DFT results

HSE06@PBE run on Rb2SiF6 (Fm-3m), with the lattice vectors of K2SiF6 finished: computed Eg (direct) = 10.38 eV
PET-MAD-S 1.6 (machine-learned potential) run on CaF2 (Fm-3m), uniaxial [001] strain of +1% finished: energy relative to the unstrained structure = 0.573 meV/atom, applied uniaxial stress (σ > 0 for tension) = 1.374 GPa
PBEsol run on thortveitite-type Y2Si2O7 finished: bulk modulus = 145 GPa; vs experiment: Y2Si2O7 (γ, P21/c): bulk modulus = 112 GPa (ceramic)
PBEsol run on LiAg (P4/mmm) finished: density of states within about 0.4 eV of the Fermi energy = 0.265 states/eV per atom, Γ-point frequency of the computational cell's topmost phonon branch = 365.0 1/cm